Relaxed structures from a DFT study of interstitial C near the interface of Si4O5N2 on Si(001)

They can include metastable forms and reference structures, such as a clean host or a free molecule. Learned potentials proposed many of the starting structures, and made any amorphous part.

A periodic cell (CH6N22O54Si154, charge +2), relaxed in r2SCAN:
237
Lattice="11.5491 0 0 0 11.5491 0 -0.5436 -0.5228 28.8671" pbc="T T T"
O 10.915 7.396 0.046
Si 2.111 4.179 0.085
O 0.377 11.421 0.303
O 3.284 11.403 0.322
Si 9.356 3.799 0.527
Si 10.269 11.423 0.511
O 5.176 6.014 0.558
H 0.691 6.098 0.585
Si 4.743 7.557 0.58
Si 4.942 11.289 0.596
Si 5.093 3.31 0.704
C 1.736 5.903 0.835
Si 9.482 7.468 0.939
Si 2.489 7.545 1.11
Si 1.828 11.445 1.087
O 1.781 3.492 1.684
O 5.755 8.111 1.708
Si 9.508 1.772 1.821
Si 9.53 9.57 1.95
Si 5.451 5.191 2.001
Si 5.422 1.511 2.075
Si 9.377 5.511 2.156
Si 5.569 9.677 2.236
Si 1.752 9.411 2.31
Si 1.739 1.852 2.428
Si 1.691 5.129 2.532
Si 7.522 1.729 3.25
Si 7.385 5.58 3.382
Si 7.613 9.652 3.405
Si 11.232 1.794 3.503
Si 11.297 9.391 3.507
Si 3.72 5.522 3.603
Si 11.22 5.469 3.625
Si 3.694 1.711 3.658
Si 3.694 9.482 3.651
Si 7.473 3.638 4.738
Si 7.476 7.588 4.689
Si 7.548 -0.064 4.816
Si 11.331 11.365 4.82
Si 3.676 7.505 4.915
Si 11.325 7.478 4.874
Si 3.708 3.632 5.007
Si 11.28 3.601 5.003
Si 3.61 11.371 5.005
Si 1.712 7.502 6.224
Si 5.636 7.532 6.199
Si 9.359 7.508 6.165
Si 5.623 11.381 6.207
Si 9.432 11.406 6.212
Si 1.719 3.648 6.282
Si 5.658 3.642 6.267
Si 9.325 3.647 6.258
Si 1.657 11.391 6.253
Si 9.404 9.451 7.535
Si 1.714 1.732 7.63
Si 5.604 1.715 7.606
Si 9.413 1.733 7.623
Si 1.725 5.599 7.612
Si 5.632 5.609 7.579
Si 9.384 5.608 7.578
Si 1.694 9.449 7.559
Si 5.599 9.455 7.565
Si 3.666 1.722 8.94
Si 3.682 5.611 8.94
Si 11.329 5.611 8.949
Si 3.635 9.47 8.888
Si 7.509 9.464 8.937
Si 11.332 9.463 8.914
Si 7.5 1.7 8.979
Si 11.349 1.746 8.974
Si 7.508 5.613 8.985
Si -0.189 -0.188 10.329
Si 7.5 3.649 10.285
Si -0.187 3.669 10.304
Si 3.673 3.651 10.274
Si -0.19 7.57 10.288
Si 3.646 7.577 10.274
Si 7.511 7.564 10.31
Si 3.648 11.354 10.303
Si 7.5 11.35 10.36
Si 1.759 3.639 11.644
Si 9.422 3.619 11.621
Si 5.584 3.661 11.642
Si 5.565 7.646 11.632
Si 9.45 7.594 11.645
Si 1.752 -0.192 11.7
Si 5.545 -0.187 11.69
Si 9.444 -0.178 11.701
Si 1.732 7.548 11.67
Si 9.468 5.595 12.841
Si 5.524 5.675 12.854
Si 5.555 1.74 13.031
Si 1.748 5.57 12.966
Si 1.74 1.739 13.067
Si 9.436 1.744 13.064
Si 1.794 9.45 13.098
Si 5.602 9.505 13.137
Si 9.443 9.479 13.095
Si 7.505 5.763 14.043
Si -0.223 5.425 14.245
Si 3.686 5.657 14.315
Si -0.188 1.698 14.444
Si 7.476 1.709 14.389
Si 3.668 1.799 14.445
Si -0.16 9.417 14.419
Si 3.702 9.448 14.546
Si 7.551 9.617 14.528
Si 7.32 3.847 15.283
Si -0.129 7.351 15.523
Si 7.518 7.538 15.589
Si -0.181 -0.233 15.827
Si 3.741 -0.108 15.826
Si -0.264 3.606 15.83
Si 3.611 3.795 15.753
Si 3.727 7.458 15.875
Si 7.636 -0.021 16.067
Si 9.069 3.851 16.735
Si 5.625 4.434 16.808
Si 9.48 7.074 16.763
Si 5.772 6.789 16.95
Si 1.679 6.866 16.924
Si 1.756 0.182 17.029
H 1.738 1.68 17.027
Si 1.699 4.363 17.06
Si 5.599 -0.046 17.309
N 9.274 5.421 17.398
Si 9.695 -0.021 17.504
O 8.318 2.748 17.763
O 1.375 7.843 18.216
O 5.38 10.105 18.203
N 5.681 1.341 18.423
O 6.06 3.95 18.351
N 9.769 7.624 18.4
O 1.978 3.697 18.539
O 6.27 6.978 18.506
O 9.497 10.233 18.462
O 10.24 1.131 18.576
Si 6.927 2.598 18.609
Si 9.692 5.997 18.931
Si 1.86 -0.05 19.36
O 11.127 5.425 19.428
Si 9.398 8.928 19.409
Si 4.442 9.939 19.545
N 3.579 -0.101 19.608
O 3.431 8.664 19.555
Si 1.822 8.373 19.67
Si 4.567 1.321 19.775
Si 7.133 7.069 19.876
N 1.061 1.482 19.967
Si 1.935 3.036 20.023
N 7.808 8.667 20.001
N 1.2 9.987 20.034
Si 10.884 1.321 20.076
O 7.448 2.333 20.111
N 8.475 5.918 20.113
N 3.507 2.531 20.546
O 1.368 7.095 20.659
O 10.389 9.004 20.746
O 7.59 -0.285 20.797
Si 0.449 5.698 20.775
O 5.429 9.717 20.808
O 10.616 -0.022 20.927
H 6.151 6.849 20.938
O 10.203 2.49 20.986
O 1.337 4.303 20.955
Si 7.035 9.764 21.045
Si 7.088 1.202 21.238
Si -0.089 10.174 21.157
N 5.402 1.174 21.328
Si 9.015 5.649 21.711
Si 3.91 1.628 22.038
N 10.751 5.903 21.984
H 2.932 0.538 22.073
Si 9.289 2.688 22.334
O 8.653 4.171 22.256
O 8.033 1.658 22.478
O 8.104 6.689 22.57
O 7.345 9.297 22.584
O 0.579 10.339 22.641
O 5.64 7.478 23.338
Si 7.237 7.846 23.282
O 3.991 2.065 23.611
H 1.627 5.479 23.596
Si 10.963 6.288 23.641
O 10.165 2.538 23.692
O 10.713 7.887 23.909
Si 1.036 10.889 24.109
H 7.084 4.448 24.236
O 2.543 -0.074 24.332
N 0.895 5.678 24.268
O 3.199 8.087 24.36
O 9.726 5.625 24.47
O 0.07 0.55 24.558
Si 4.709 7.557 24.653
Si 3.606 1.043 24.844
N 7.839 7.791 24.895
Si 10.578 1.69 24.998
N 7.137 4.995 25.085
N 0.877 9.499 25.103
Si 10.876 8.816 25.229
O 4.617 6.064 25.329
Si 8.401 6.133 25.252
O 4.926 0.29 25.404
O 9.787 9.988 25.402
Si 2.185 8.536 25.57
O 9.292 0.993 25.71
N 5.382 8.676 25.78
Si 1.348 5.654 25.919
O 3.039 1.986 26.039
Si 7.069 8.876 26
N 7.288 10.599 26.013
O -0.272 2.657 26.114
Si 5.77 5.186 26.084
Si 8.915 11.064 26.249
O 2.469 4.528 26.298
O 1.858 7.138 26.362
Si 5.943 -0.046 26.629
O 10.851 7.911 26.566
O 2.96 9.467 26.636
N 5.144 3.701 26.691
Si 3.453 3.344 26.826
N -0.031 5.292 26.894
N 8.836 6.15 26.901
Si 4.457 9.162 27.119
O 6.492 1.327 27.293
Si 10.421 6.545 27.307
Si -0.202 3.641 27.39
O 6.28 6.043 27.383
O 7.44 8.401 27.523
Si 6.1 2.798 27.87
Si 7.614 6.813 27.9
N 5.102 10.576 27.868
O 9.202 10.982 27.852
O 4.349 7.91 28.135
O 7.497 3.436 28.419
O 10.089 3.438 28.393
N 3.116 3.095 28.536

A periodic cell (CH6N22O54Si154, charge +2), relaxed in r2SCAN:
237
Lattice="11.5491 0 0 0 11.5491 0 -0.5436 -0.5228 28.8671" pbc="T T T"
Si 2.28 4.414 0.02
O 11.215 7.347 0.097
O 3.208 11.421 0.292
O 0.335 11.486 0.268
Si 9.426 3.774 0.505
Si 4.231 7.146 0.542
Si 10.238 11.447 0.497
O 5.4 6.042 0.64
Si 1.355 7.797 0.57
Si 4.843 11.201 0.614
Si 5.166 3.317 0.718
C 2.456 6.269 0.713
Si 9.578 7.46 1.004
Si 1.769 -0.009 1.087
O 1.893 3.79 1.614
Si 9.51 1.784 1.825
O 4.57 8.005 1.864
Si 9.49 9.592 1.946
Si 5.407 1.466 2.044
Si 5.586 5.176 2.065
Si 9.495 5.485 2.157
Si 5.206 9.507 2.216
Si 1.764 2.056 2.32
Si 1.611 9.495 2.318
Si 1.997 5.443 2.407
Si 7.503 1.702 3.22
Si 7.41 9.495 3.237
Si 7.502 5.556 3.409
Si 11.275 1.919 3.451
Si 11.429 5.632 3.501
Si 3.674 1.78 3.615
Si 11.216 9.534 3.56
Si 3.877 5.566 3.7
Si 3.485 9.558 3.752
Si 7.509 3.604 4.737
Si 7.472 7.568 4.693
Si 7.462 11.384 4.689
Si 11.293 -0.044 4.823
Si 11.365 3.746 4.916
Si 11.324 7.571 4.858
Si 3.515 -0.075 5.018
Si 3.737 3.658 5.018
Si 3.663 7.557 4.958
Si 9.351 -0.112 6.142
Si 9.392 3.707 6.197
Si 1.696 7.543 6.241
Si 9.365 7.547 6.154
Si 5.632 7.571 6.21
Si 5.58 11.409 6.157
Si 1.594 -0.078 6.285
Si 1.74 3.694 6.279
Si 5.687 3.658 6.268
Si 9.407 9.501 7.507
Si 5.619 1.729 7.589
Si 9.402 1.773 7.562
Si 1.713 5.636 7.619
Si 5.629 5.634 7.573
Si 9.382 5.643 7.56
Si 1.684 9.502 7.557
Si 5.599 9.504 7.552
Si 1.691 1.797 7.652
Si 3.67 1.755 8.924
Si 3.679 5.643 8.935
Si 11.317 5.636 8.948
Si 3.634 9.509 8.877
Si 7.515 9.518 8.919
Si 11.323 9.502 8.909
Si 7.511 1.751 8.96
Si 11.316 1.774 8.965
Si 7.508 5.65 8.973
Si -0.192 -0.155 10.328
Si 3.653 -0.159 10.293
Si 7.518 -0.151 10.346
Si 3.672 3.68 10.266
Si 7.496 3.687 10.279
Si 11.337 3.694 10.302
Si 3.646 7.613 10.264
Si 7.514 7.608 10.29
Si 11.353 7.602 10.279
Si 1.751 3.66 11.63
Si 5.582 3.696 11.637
Si 9.409 3.652 11.628
Si 9.447 7.626 11.639
Si 5.569 7.681 11.619
Si 1.755 -0.161 11.693
Si 5.556 -0.148 11.675
Si 9.448 -0.145 11.705
Si 1.732 7.576 11.66
Si 9.465 5.628 12.844
Si 5.528 5.71 12.846
Si 5.559 1.771 13.025
Si 1.748 5.594 12.955
Si 1.744 1.765 13.065
Si 9.437 1.774 13.069
Si 1.797 9.477 13.09
Si 5.612 9.54 13.123
Si 9.446 9.507 13.093
Si 7.503 5.793 14.046
Si -0.219 5.452 14.241
Si 3.689 5.68 14.306
Si -0.183 1.724 14.446
Si 7.476 1.736 14.39
Si 3.675 1.823 14.444
Si -0.154 9.442 14.417
Si 3.711 9.473 14.535
Si 7.555 9.643 14.526
Si 7.326 3.873 15.284
Si -0.121 7.375 15.522
Si 7.522 7.565 15.595
Si -0.173 -0.21 15.83
Si 3.754 -0.088 15.825
Si -0.252 3.632 15.831
Si 3.625 3.819 15.752
Si 3.739 7.481 15.867
Si 7.643 0.002 16.066
Si 9.079 3.873 16.73
Si 5.638 4.455 16.817
Si 9.487 7.098 16.761
Si 1.693 6.888 16.917
Si 1.769 0.203 17.027
H 1.751 1.701 17.032
Si 5.779 6.809 16.958
Si 1.716 4.383 17.063
Si 5.611 -0.032 17.313
N 9.281 5.443 17.395
Si 9.701 -0.001 17.509
O 8.332 2.768 17.762
O 1.396 7.87 18.208
O 5.401 10.123 18.219
N 5.694 1.357 18.425
O 6.076 3.964 18.36
N 9.776 7.642 18.402
O 2.003 3.715 18.545
O 6.272 6.996 18.52
O 9.494 10.255 18.471
O 10.251 1.153 18.581
Si 6.944 2.61 18.61
Si 9.705 6.012 18.927
Si 1.879 -0.036 19.358
O 11.145 5.438 19.414
Si 9.403 8.944 19.412
N 3.597 -0.088 19.618
O 3.45 8.679 19.566
Si 4.464 9.952 19.561
Si 1.839 8.39 19.665
Si 4.585 1.334 19.779
Si 7.144 7.075 19.884
N 1.079 1.498 19.97
Si 1.959 3.047 20.026
N 7.821 8.671 20.021
N 1.214 10.002 20.03
Si 10.902 1.34 20.078
O 7.477 2.325 20.108
N 8.488 5.923 20.112
N 3.527 2.541 20.565
O 1.38 7.109 20.648
O 10.399 9.017 20.746
O 7.615 -0.291 20.83
Si 0.47 5.71 20.759
O 5.447 9.724 20.829
O 10.626 -0.008 20.919
O 10.232 2.502 21.011
O 1.355 4.314 20.959
H 6.174 6.846 20.958
Si 7.053 9.76 21.076
Si -0.079 10.19 21.144
Si 7.113 1.203 21.241
N 5.428 1.178 21.327
Si 9.033 5.648 21.704
N 10.765 5.891 21.965
H 2.947 0.546 22.079
Si 3.941 1.62 22.051
O 8.668 4.176 22.27
Si 9.308 2.694 22.353
O 8.051 1.665 22.486
O 8.164 6.699 22.591
O 7.375 9.289 22.617
O 0.575 10.357 22.633
Si 7.297 7.839 23.324
O 5.711 7.454 23.392
H 1.41 4.923 23.502
O 4.06 2.009 23.639
Si 11.011 6.231 23.618
O 10.169 2.547 23.727
O 10.814 7.821 23.95
Si 1.037 10.902 24.097
N 0.938 5.532 24.158
O 2.547 -0.08 24.313
H 7.21 4.395 24.271
O 3.294 8.083 24.312
O 9.778 5.599 24.484
O 0.073 0.554 24.572
Si 4.758 7.479 24.688
Si 3.641 0.984 24.859
N 7.891 7.758 24.949
Si 10.573 1.68 25.028
N 7.231 4.954 25.114
N 0.905 9.504 25.075
Si 10.913 8.813 25.229
O 4.682 5.968 25.329
Si 8.472 6.105 25.285
O 9.801 9.968 25.39
O 4.901 0.163 25.455
Si 2.226 8.525 25.473
O 9.273 0.961 25.701
Si 1.426 5.575 25.79
N 5.396 8.488 25.934
N 7.264 10.51 26.045
O 3.093 1.938 26.055
Si 5.858 5.126 26.099
O 1.843 7.089 26.144
Si 7.075 8.789 26.081
O -0.26 2.63 26.161
O 2.549 4.476 26.233
Si 8.892 11.025 26.237
O 10.865 7.943 26.6
O 2.97 9.383 26.61
Si 5.888 -0.198 26.699
N 5.242 3.627 26.668
Si 3.544 3.305 26.798
N 0.063 5.279 26.828
N 8.949 6.11 26.952
Si 10.543 6.514 27.248
Si 4.383 8.934 27.234
O 6.413 1.183 27.382
Si -0.106 3.651 27.409
O 6.391 5.988 27.397
O 7.513 8.341 27.596
O 9.164 10.969 27.841
Si 6.162 2.717 27.878
Si 7.716 6.758 27.941
N 5.067 10.373 27.934
O 3.984 7.661 28.197
H 1.178 8.023 28.23
O 7.61 3.331 28.327
O 10.213 3.471 28.447
N 3.224 3.155 28.51

A periodic cell (CH6N22O54Si154, charge +1, net moment 1 μB), relaxed in r2SCAN:
237
Lattice="11.5491 0 0 0 11.5491 0 -0.5436 -0.5228 28.8671" pbc="T T T"
O 11.17 7.419 0.16
O 0.369 11.376 0.239
O 3.259 11.308 0.294
Si 10.278 11.459 0.473
Si 2.292 3.415 0.621
Si 9.365 3.841 0.551
O 5.253 6.027 0.584
C 2.51 6.752 0.615
Si 4.29 7.332 0.562
Si 4.9 11.215 0.619
Si 5.279 3.265 0.833
Si 9.525 7.503 1.053
Si 1.802 11.364 1.079
Si 1.031 7.61 1.283
Si 9.571 1.806 1.814
O 4.849 8.03 1.907
Si 5.586 5.235 2.024
Si 2.116 5.367 1.969
Si 9.511 9.642 1.974
Si 5.492 1.419 2.122
Si 1.834 1.786 2.237
Si 9.506 5.526 2.197
Si 5.316 9.579 2.258
Si 1.629 9.537 2.437
Si 7.585 1.697 3.251
Si 0.048 5.718 3.284
Si 7.477 9.564 3.304
Si 11.353 1.927 3.412
Si 7.499 5.607 3.398
Si 3.705 1.713 3.618
Si 3.809 5.552 3.565
Si 11.215 9.609 3.627
Si 3.56 9.569 3.775
Si 7.529 3.639 4.713
Si 7.503 7.593 4.704
Si 11.432 3.817 4.798
Si 11.371 7.568 4.801
Si 7.523 11.423 4.759
Si 11.294 0.027 4.86
Si 3.726 3.662 4.926
Si 3.683 7.521 4.901
Si 3.569 -0.084 5.067
Si 9.455 3.733 6.124
Si 9.419 7.541 6.127
Si 9.392 -0.085 6.202
Si 1.756 3.709 6.226
Si 5.675 3.67 6.209
Si 1.725 7.555 6.21
Si 5.64 7.562 6.185
Si 5.62 11.415 6.197
Si 1.62 -0.07 6.293
Si 5.646 5.628 7.546
Si 9.417 5.64 7.531
Si 1.705 9.501 7.548
Si 9.446 9.491 7.505
Si 1.713 1.824 7.631
Si 5.629 1.763 7.578
Si 9.429 1.827 7.557
Si 1.739 5.641 7.584
Si 5.62 9.488 7.551
Si 3.683 1.774 8.916
Si 7.528 1.783 8.945
Si 3.697 5.646 8.914
Si 7.532 5.643 8.942
Si 11.347 5.639 8.926
Si 3.652 9.512 8.872
Si 7.542 9.502 8.907
Si 11.353 9.498 8.909
Si 11.342 1.795 8.955
Si -0.174 -0.145 10.311
Si 3.667 -0.149 10.28
Si 7.534 -0.143 10.315
Si -0.189 3.707 10.298
Si 3.686 3.693 10.261
Si 7.511 3.701 10.279
Si -0.175 7.596 10.271
Si 3.663 7.61 10.251
Si 7.533 7.595 10.276
Si 1.767 3.667 11.631
Si 5.594 3.705 11.636
Si 9.427 3.658 11.622
Si 9.463 7.617 11.628
Si 5.586 7.674 11.607
Si 1.769 -0.157 11.682
Si 5.574 -0.143 11.658
Si 9.46 -0.142 11.685
Si 1.75 7.569 11.651
Si 9.478 5.627 12.846
Si 5.538 5.714 12.852
Si 5.569 1.773 13.016
Si 1.758 5.597 12.96
Si 1.752 1.766 13.059
Si 9.446 1.773 13.058
Si 1.811 9.473 13.074
Si 5.623 9.538 13.107
Si 9.454 9.504 13.074
Si 7.516 5.791 14.049
Si -0.21 5.448 14.247
Si 3.697 5.684 14.311
Si -0.178 1.718 14.441
Si 7.485 1.737 14.384
Si 3.683 1.821 14.438
Si -0.144 9.428 14.395
Si 3.721 9.468 14.524
Si 7.562 9.634 14.514
Si 7.335 3.871 15.289
Si -0.117 7.373 15.526
Si 7.533 7.562 15.6
Si 3.625 3.817 15.749
Si -0.172 -0.231 15.808
Si 3.75 -0.095 15.817
Si -0.253 3.623 15.834
Si 3.743 7.484 15.876
Si 7.633 -0.007 16.055
Si 9.08 3.868 16.745
Si 5.635 4.452 16.81
Si 9.495 7.094 16.776
Si 1.694 6.888 16.926
Si 1.761 0.182 17.022
H 1.741 1.681 17.035
Si 5.787 6.806 16.961
Si 1.715 4.38 17.064
Si 5.598 -0.043 17.313
N 9.295 5.437 17.413
Si 9.693 -0.036 17.474
O 8.322 2.764 17.775
O 1.38 7.85 18.23
O 5.387 10.113 18.221
N 5.671 1.346 18.427
O 6.06 3.955 18.355
N 9.782 7.64 18.417
O 10.263 1.125 18.522
O 1.998 3.717 18.549
O 6.287 6.974 18.524
O 9.473 10.244 18.466
Si 6.923 2.599 18.606
Si 9.715 6.011 18.946
Si 1.865 -0.05 19.357
Si 9.394 8.942 19.424
O 11.149 5.444 19.453
N 3.58 -0.103 19.62
O 3.432 8.669 19.567
Si 4.448 9.939 19.562
Si 1.823 8.38 19.685
Si 4.563 1.321 19.788
N 1.067 1.492 19.949
Si 7.15 7.058 19.896
Si 10.889 1.332 20.023
Si 1.947 3.041 20.026
N 7.813 8.658 20.03
O 7.436 2.304 20.106
N 8.504 5.923 20.132
N 1.201 9.996 20.05
N 3.51 2.529 20.57
O 1.374 7.105 20.679
O 7.583 -0.316 20.834
Si 0.47 5.701 20.803
O 10.382 9.033 20.764
O 5.427 9.699 20.83
O 10.615 0.005 20.898
O 10.17 2.514 20.883
O 1.353 4.3 20.973
H 6.173 6.824 20.961
Si 7.031 9.733 21.09
Si 7.074 1.177 21.236
Si -0.093 10.205 21.165
N 5.394 1.155 21.34
Si 9.043 5.639 21.729
N 10.779 5.862 22.026
H 2.916 0.539 22.089
Si 3.91 1.614 22.068
O 8.657 4.157 22.246
Si 9.281 2.669 22.253
O 8.024 1.653 22.457
O 8.155 6.679 22.602
O 7.339 9.252 22.627
O 0.545 10.393 22.658
Si 7.273 7.801 23.343
O 5.691 7.398 23.409
O 10.213 2.438 23.549
O 4.008 2.034 23.646
H 1.425 4.881 23.643
Si 11.007 6.166 23.702
O 10.807 7.753 24.043
Si 1.032 10.901 24.139
O 2.536 -0.06 24.349
N 0.927 5.483 24.286
O 3.271 8.03 24.346
H 7.189 4.336 24.401
O 9.737 5.533 24.514
O 0.073 0.543 24.653
Si 4.75 7.46 24.719
Si 3.615 1.028 24.9
Si 10.495 1.658 24.926
N 7.875 7.731 24.96
N 0.914 9.476 25.081
N 7.207 4.928 25.221
Si 8.457 6.083 25.342
Si 10.934 8.777 25.294
O 4.915 0.227 25.444
O 4.674 5.974 25.405
O 9.807 9.918 25.432
Si 2.227 8.497 25.519
O 9.197 0.917 25.562
Si 1.438 5.548 25.926
N 5.396 8.535 25.899
O 10.989 2.772 25.985
N 7.268 10.518 26.023
O 3.071 1.956 26.111
Si 7.073 8.802 26.07
Si 5.823 5.121 26.203
O 1.857 7.081 26.249
Si 8.891 11.018 26.217
O 2.56 4.477 26.395
O 2.979 9.413 26.603
Si 5.921 -0.139 26.675
O 10.955 7.939 26.687
N 5.178 3.647 26.805
Si 3.479 3.269 26.994
N 0.083 5.247 26.973
N 8.97 6.167 26.988
Si 4.418 9.033 27.206
O 6.489 1.231 27.335
Si -0.33 3.602 27.333
Si 10.573 6.523 27.344
O 6.394 6.027 27.454
O 7.509 8.383 27.592
O 9.193 -0.505 27.816
Si 6.153 2.713 27.931
N 5.098 10.46 27.909
Si 7.72 6.808 27.97
O 0.821 2.83 28.151
O 4.136 7.816 28.235
O 7.543 3.403 28.397
O 10.013 3.645 28.377
H 1.756 5.715 28.545
N 3.284 2.93 28.706

A periodic cell (CH6N22O54Si154), relaxed in r2SCAN:
237
Lattice="11.5491 0 0 0 11.5491 0 -0.5436 -0.5228 28.8671" pbc="T T T"
O 11.213 7.468 0.12
O 3.225 11.298 0.331
O 0.346 11.463 0.286
Si 10.255 11.487 0.482
Si 9.314 3.858 0.561
Si 1.377 8.205 0.563
Si 4.871 11.165 0.64
Si 5.266 3.092 0.694
Si 2.276 3.63 0.659
Si 4.354 7.607 0.725
C 2.649 6.993 0.8
O 5.478 6.435 0.954
Si 9.607 7.528 1.025
Si 1.779 11.453 1.141
Si 9.532 1.824 1.821
O 5.907 4.106 1.807
Si 2.12 5.643 1.918
Si 9.467 9.648 1.964
Si 5.449 1.342 2.097
Si 5.243 9.346 2.076
Si 1.84 1.916 2.223
Si 9.531 5.567 2.209
Si 5.699 5.612 2.346
Si 1.52 9.564 2.424
Si 7.539 1.704 3.237
Si 7.389 9.509 3.245
Si 0.058 5.667 3.34
Si 11.347 1.927 3.401
Si 3.693 1.712 3.607
Si 3.733 5.59 3.622
Si 7.648 5.729 3.588
Si 3.528 9.452 3.632
Si 11.142 9.591 3.635
Si 7.549 3.654 4.729
Si 7.494 11.4 4.708
Si 11.288 0.015 4.849
Si 11.437 3.801 4.807
Si 11.344 7.556 4.813
Si 7.554 7.687 4.822
Si 3.753 3.66 4.929
Si 3.639 7.526 4.94
Si 3.588 11.375 4.954
Si 9.463 3.731 6.143
Si 1.652 -0.101 6.234
Si 9.372 -0.085 6.176
Si 1.775 3.697 6.222
Si 5.691 3.683 6.218
Si 1.692 7.567 6.236
Si 5.622 7.58 6.205
Si 9.45 7.595 6.214
Si 5.602 11.402 6.16
Si 9.415 5.646 7.549
Si 1.728 1.793 7.597
Si 5.627 1.752 7.555
Si 9.428 1.817 7.555
Si 1.731 5.635 7.584
Si 5.641 5.638 7.555
Si 1.694 9.514 7.559
Si 5.611 9.505 7.56
Si 9.463 9.539 7.551
Si 3.686 1.769 8.903
Si 7.521 1.778 8.937
Si 11.357 1.776 8.937
Si 3.689 5.649 8.917
Si 11.347 5.635 8.937
Si 3.645 9.52 8.88
Si 7.536 9.516 8.918
Si 11.363 9.527 8.944
Si 7.526 5.648 8.953
Si -0.165 -0.129 10.339
Si 3.664 -0.142 10.286
Si 7.531 -0.135 10.326
Si -0.186 3.692 10.288
Si 3.682 3.688 10.255
Si 7.503 3.696 10.276
Si -0.174 7.6 10.276
Si 3.658 7.614 10.255
Si 7.531 7.602 10.282
Si 9.426 3.649 11.614
Si 1.766 3.663 11.631
Si 5.588 3.703 11.635
Si 9.462 7.619 11.632
Si 5.582 7.677 11.611
Si 1.776 -0.147 11.701
Si 5.57 -0.139 11.665
Si 9.458 -0.136 11.695
Si 1.748 7.573 11.658
Si 9.478 5.622 12.841
Si 5.535 5.713 12.851
Si 5.564 1.776 13.024
Si 1.756 5.595 12.96
Si 1.754 1.773 13.073
Si 9.441 1.776 13.067
Si 1.81 9.476 13.083
Si 5.619 9.541 13.112
Si 9.453 9.507 13.08
Si 7.515 5.786 14.046
Si -0.213 5.447 14.248
Si 3.695 5.683 14.313
Si -0.18 1.721 14.449
Si 7.479 1.738 14.391
Si -0.146 9.431 14.402
Si 3.682 1.825 14.45
Si 3.72 9.47 14.532
Si 7.56 9.636 14.519
Si 7.33 3.872 15.294
Si -0.119 7.372 15.529
Si 7.531 7.56 15.597
Si -0.176 -0.229 15.816
Si 3.746 -0.093 15.827
Si -0.257 3.625 15.841
Si 3.622 3.82 15.756
Si 3.74 7.483 15.879
Si 7.628 -0.005 16.063
Si 9.074 3.869 16.751
Si 5.632 4.454 16.816
Si 9.492 7.095 16.776
Si 1.691 6.888 16.931
Si 1.758 0.182 17.032
H 1.738 1.681 17.047
Si 5.787 6.807 16.961
Si 1.713 4.38 17.072
Si 5.592 -0.04 17.324
N 9.289 5.44 17.413
Si 9.689 -0.031 17.482
O 8.315 2.769 17.785
O 1.379 7.856 18.232
O 5.381 10.114 18.23
N 5.664 1.347 18.441
O 6.053 3.957 18.363
N 9.779 7.642 18.419
O 10.256 1.131 18.531
O 6.289 6.979 18.522
O 9.471 10.245 18.471
Si 6.916 2.602 18.617
O 2.001 3.71 18.554
Si 9.711 6.012 18.946
Si 1.861 -0.051 19.367
O 11.147 5.442 19.445
Si 9.391 8.943 19.427
N 3.576 -0.104 19.632
O 3.428 8.668 19.576
Si 4.444 9.939 19.572
Si 1.817 8.379 19.691
Si 4.558 1.321 19.806
Si 7.148 7.058 19.897
Si 10.882 1.333 20.034
N 1.061 1.49 19.958
Si 1.944 3.038 20.034
N 7.809 8.66 20.031
O 7.429 2.308 20.116
N 8.499 5.919 20.129
N 1.196 9.994 20.057
N 3.504 2.526 20.584
O 1.367 7.101 20.677
O 7.575 -0.314 20.834
Si 0.46 5.697 20.802
O 10.38 9.031 20.766
O 5.425 9.698 20.837
O 10.604 0.001 20.897
O 10.168 2.512 20.9
O 1.348 4.3 20.971
H 6.165 6.822 20.955
Si 7.031 9.733 21.096
Si 7.071 1.179 21.248
Si -0.099 10.206 21.174
N 5.39 1.159 21.357
Si 9.035 5.638 21.731
N 10.77 5.85 22.017
H 2.919 0.53 22.1
Si 3.904 1.614 22.09
O 8.643 4.157 22.247
Si 9.278 2.674 22.272
O 8.024 1.65 22.466
O 8.142 6.684 22.585
O 7.347 9.255 22.629
O 0.541 10.41 22.66
Si 7.271 7.802 23.347
O 5.685 7.413 23.393
O 10.202 2.455 23.571
O 3.988 2.04 23.664
H 1.442 4.945 23.654
Si 11.002 6.19 23.69
O 10.79 7.795 23.935
Si 1.018 10.909 24.153
N 0.91 5.517 24.297
O 3.256 8.037 24.332
O 2.516 -0.042 24.36
H 7.153 4.369 24.369
O 9.733 5.568 24.511
O 0.058 0.553 24.654
Si 4.739 7.477 24.706
Si 3.603 1.031 24.926
Si 10.483 1.666 24.95
N 7.875 7.725 24.958
N 0.893 9.474 25.074
N 7.194 4.933 25.207
Si 10.903 8.776 25.226
O 4.904 0.205 25.423
O 4.671 5.99 25.381
Si 8.447 6.079 25.352
O 9.799 9.937 25.385
Si 2.216 8.504 25.516
O 9.182 0.919 25.564
N 5.393 8.555 25.871
O 10.981 2.761 26.019
Si 1.418 5.565 25.953
N 7.269 10.495 26.011
Si 7.068 8.786 26.072
O 3.083 1.947 26.155
Si 5.809 5.136 26.192
O 1.84 7.1 26.246
Si 8.884 11.012 26.209
O 2.543 4.473 26.342
Si 5.923 -0.156 26.649
O 10.861 7.875 26.561
O 2.984 9.443 26.567
N 5.167 3.654 26.756
Si 3.466 3.306 26.996
N 0.058 5.245 26.972
N 8.933 6.127 27.002
O 6.57 1.228 27.193
Si 4.416 9.047 27.188
Si 10.537 6.506 27.333
Si -0.346 3.612 27.363
O 6.367 6.009 27.466
O 7.491 8.359 27.591
Si 6.15 2.667 27.831
O 9.2 11.018 27.805
N 5.084 10.479 27.905
Si 7.698 6.785 27.995
O 0.819 2.879 28.186
O 4.16 7.8 28.165
H 0.939 8.553 28.247
O 7.488 3.392 28.407
O 9.972 3.634 28.383
N 3.281 3.056 28.726
